* c-silicon, tin–iron complex (Sn_{Si}–Fe_{i}), charge +1, spin 3/2, about C2v symmetry, nucleus: Si with 4 Si at 2.34 to 2.36 Å, 4.55 Å from the atom with the most spin, mean of 4 alike: DD-PBE0 on HSE06 geometries (remark: the isotropic part lacks core polarization) isotropic ²⁹Si hyperfine coupling a -3.33 MHz, axial ²⁹Si hyperfine coupling b (A∥ = a + 2b) -0.56 MHz